DFT (r2SCAN) gives YFeNiGe₂ [#119] a formation energy of -0.6 eV per atom. DFT (r2SCAN) predicts that Y₂AgSn₃ [#69] has a formation energy of -0.5 eV per atom. DFT (r2SCAN) gives In2Ga6Sn [P-3m1] a formation energy of 0.1 eV per atom. r2SCAN+U gives BaMo(AsO₄)₂ [#147] a formation energy of -2.0 eV per atom. DFT (r2SCAN) predicts that CsRb2AgF5 [Immm] has a formation energy of -2.4 eV per atom. DFT (r2SCAN) gives Y₃Mg₃PtAu₂ [#189] a formation energy of -0.8 eV per atom. r2SCAN+rVV10 gives PdPS₄ [#2] a formation energy of -0.2 eV per atom. DFT (r2SCAN) predicts that LiEr2(SO4)2F3 [Pbcn] has a formation energy of -2.8 eV per atom. DFT (r2SCAN) gives Na₆PdCl₈ [#225] a formation energy of -1.8 eV per atom. r2SCAN+rVV10 gives CsTl₃Br₄ [#65] a formation energy of -1.2 eV per atom. DFT (r2SCAN) predicts that LaNiAuSi₂ [#119] has a formation energy of -0.7 eV per atom. r2SCAN+rVV10 predicts that CeTe₂Br₂ [#12] has a formation energy of -1.4 eV per atom. r2SCAN+rVV10 gives CsMnTe₂ [#12] a formation energy of -0.9 eV per atom. DFT (r2SCAN) gives Y₄AgAl₁₂ [#229] a formation energy of -0.4 eV per atom. DFT (r2SCAN) gives K₂InSi₄O₁₀(OH) [#11] a formation energy of -2.6 eV per atom. DFT (r2SCAN) predicts that V₁₃Al₃ [#38] has a formation energy of -0.1 eV per atom. DFT (r2SCAN) predicts that NbRuAs [F-43m] has a formation energy of -0.6 eV per atom. DFT (r2SCAN) gives LaOsO5 [C2/c] a formation energy of -2.0 eV per atom. r2SCAN+rVV10 gives TlAgHg2Cl6 [C2/c] a formation energy of -0.9 eV per atom. r2SCAN+rVV10 predicts that BiCdO2At [P21/m] has a formation energy of -1.1 eV per atom. r2SCAN+U gives Np₂BrCl₅ [#6] a formation energy of -2.4 eV per atom. DFT (r2SCAN) predicts that TiPt5 [Cmmm] has a formation energy of -0.7 eV per atom. DFT (r2SCAN) predicts that Sc3MnGa5 [Amm2] has a formation energy of -0.6 eV per atom. DFT (r2SCAN) predicts that Ir2Cu2Zn5 [P-1] has a formation energy of -0.2 eV per atom. DFT (r2SCAN) gives KCu₄AsS₄ [#4] a formation energy of -0.5 eV per atom. DFT (r2SCAN) gives NbRuPd [C2/m] a formation energy of -0.3 eV per atom. DFT (r2SCAN) gives Ti₄Ni₁₅Pd [#123] a formation energy of -0.3 eV per atom. DFT (r2SCAN) predicts that PdAl₆ [#63] has a formation energy of -0.2 eV per atom. r2SCAN+rVV10 gives YPS₄ (yttrium thiophosphate) [#2] a formation energy of -1.2 eV per atom. DFT (r2SCAN) predicts that Fe₄Ni₅Zn [#47] has a formation energy of -0.1 eV per atom. r2SCAN+rVV10 predicts that KEuGeS4 [P21] has a formation energy of -1.3 eV per atom. DFT (r2SCAN) gives ZnGa₂Al₄ [#11] a formation energy of 0.1 eV per atom.